Calculated properties

Within r²SCAN, an O atom (bonded to 1 Ga and 3 Zn; 3.63 Å from the defect) at interstitial H (charge +1; as a hydroxyl; nearest metals Zn at 2.4 Å, Zn at 2.5 Å, Zn at 2.5 Å, Zn at 2.6 Å and Zn at 2.6 Å) in a-GaZnO (Ga:Zn = 1:5) (remark: such values missed their lab check; a learned potential made the glass) is found to have a ¹⁷O quadrupolar coupling constant C_Q of -2.55 MHz and an EFG tensor asymmetry of 0.66.
An O atom (bonded to 4 In; 3.96 Å from the defect) at interstitial H (charge +1; as a hydroxyl; nearest metals Zn at 2.4 Å, Zn at 2.5 Å, In at 2.6 Å, Zn at 2.6 Å and Zn at 3.0 Å) in a-InZnO (In:Zn = 2:1) was studied in r²SCAN (remark: such values missed their lab check; a learned potential made the glass), where its ¹⁷O quadrupolar coupling constant C_Q equals -2.83 MHz and its EFG tensor asymmetry equals 0.49.